Calculated properties

[PET-OMat-S (machine-learned potential)] Br2 Cl2 Cs2 Pb1 [I4/mmm, #139]: elastic stiffness c44 = 3.86 GPa, Poisson's ratio from the Hill-averaged bulk and shear moduli = 0.301, longitudinal wave speed c_L in a polycrystal = 2.449 km s⁻¹, transverse elastic wave velocity in the polycrystal = 1.306 km s⁻¹, θ_D from the mean sound velocity = 123.9 K
[PET-OMat-S (machine-learned potential)] Ge3 S6 Se1 Sn1 Te1 [R3m, #160]: elastic stiffness c44 = 23.15 GPa, maximum phonon frequency at Γ (simulation cell) = 309.6 cm^-1, Sn4S6SeTe–Ge4S6SeTe mixing energy (R3m endmembers as reference) = 3.867 meV/atom, Poisson's ratio from the Hill-averaged bulk and shear moduli = 0.254, longitudinal wave speed c_L in a polycrystal = 4.212 km s⁻¹, transverse elastic wave velocity in the polycrystal = 2.418 km s⁻¹
[PET-MAD-S 1.6 (machine-learned potential)] CsRbTc2F12 [R-3m]: elastic stiffness c44 = 2.94 GPa, maximum phonon frequency at Γ (simulation cell) = 646.0 cm^-1, Poisson's ratio from the Hill-averaged bulk and shear moduli = 0.329, longitudinal wave speed c_L in a polycrystal = 2.726 km s⁻¹, transverse elastic wave velocity in the polycrystal = 1.376 km s⁻¹, θ_D from the mean sound velocity = 178.2 K
[MACE-MPA-0 (machine-learned potential)] Ir2 Ni3 Ru5 [P3m1, #156]: elastic stiffness c44 = 125.7 GPa, Poisson's ratio from the Hill-averaged bulk and shear moduli = 0.275
[MACE-MPA-0 (machine-learned potential)] Cu4 Pt5 [I4/mmm, #139]: elastic stiffness c44 = 82.46 GPa, Poisson's ratio from the Hill-averaged bulk and shear moduli = 0.357, longitudinal wave speed c_L in a polycrystal = 4.138 km s⁻¹, transverse elastic wave velocity in the polycrystal = 1.949 km s⁻¹, θ_D from the mean sound velocity = 270.0 K
[MACE-MPA-0 (machine-learned potential)] Ag3 Cu2 [P4/nmm, #129]: elastic stiffness c44 = 49.73 GPa, Poisson's ratio from the Hill-averaged bulk and shear moduli = 0.364, longitudinal wave speed c_L in a polycrystal = 3.689 km s⁻¹, transverse elastic wave velocity in the polycrystal = 1.708 km s⁻¹, θ_D from the mean sound velocity = 228.9 K
[r2SCAN] Cl6 Cs2 Mn1 Tl1 [Fm-3m, #225]: elastic stiffness c44 = 8.33 GPa, highest spin moment of any atom = 4.055 μB, Poisson's ratio from the Hill-averaged bulk and shear moduli = 0.329, longitudinal wave speed c_L in a polycrystal = 2.983 km s⁻¹, transverse elastic wave velocity in the polycrystal = 1.505 km s⁻¹, θ_D from the mean sound velocity = 160.7 K
[PET-OMAD-S+D3(BJ) (machine-learned potential)] Cd1 I6 Pb2 [P-31m, #162]: elastic stiffness c44 = 8.55 GPa, Poisson's ratio from the Hill-averaged bulk and shear moduli = 0.320
[PET-MAD-S 1.6 (machine-learned potential)] HfZrPd4In2 [P-6m2]: elastic stiffness c44 = 29.97 GPa, Poisson's ratio from the Hill-averaged bulk and shear moduli = 0.355, longitudinal wave speed c_L in a polycrystal = 4.338 km s⁻¹, transverse elastic wave velocity in the polycrystal = 2.058 km s⁻¹, θ_D from the mean sound velocity = 261.5 K
[MACE-MPA-0 (machine-learned potential)] Ir1 Ta3 Zr2 [P63/mmc, #194]: elastic stiffness c44 = 59.24 GPa, Poisson's ratio from the Hill-averaged bulk and shear moduli = 0.335, longitudinal wave speed c_L in a polycrystal = 4.285 km s⁻¹, transverse elastic wave velocity in the polycrystal = 2.132 km s⁻¹, θ_D from the mean sound velocity = 265.2 K
[EAM (force field)] Fe3CoNi [P4mm]: elastic stiffness c44 = 94.38 GPa, Poisson's ratio from the Hill-averaged bulk and shear moduli = 0.357, longitudinal wave speed c_L in a polycrystal = 4.791 km s⁻¹, transverse elastic wave velocity in the polycrystal = 2.258 km s⁻¹, θ_D from the mean sound velocity = 335.6 K
[PET-OMat-S (machine-learned potential)] Al1 Hf1 Ni1 Pd1 [P63mc, #186]: elastic stiffness c44 = 50.82 GPa, Poisson's ratio from the Hill-averaged bulk and shear moduli = 0.333, longitudinal wave speed c_L in a polycrystal = 4.768 km s⁻¹, transverse elastic wave velocity in the polycrystal = 2.387 km s⁻¹, θ_D from the mean sound velocity = 317.8 K